First-principles data

CuRh (space group Pm-3m, #221) by HSEsol → magnetization M 0.62 μB/atom
Ba2GaNbO6 (space group P4/mmm, #123) by PBEsol → lowest optical-branch frequency at the BZ center (negative for an imaginary mode) -59.13 cm^-1
La2LiNbO6 (space group P2_1/c, #14), +0.5% [001] uniaxial strain by PBEsol → strain-induced change in total energy 0.111 meV/atom, uniaxial stress σ (positive in tension) 0.687 GPa
As2CeCoNi (space group P4/nmm, #129) by PBEsol → formation energy per atom -0.86 eV per atom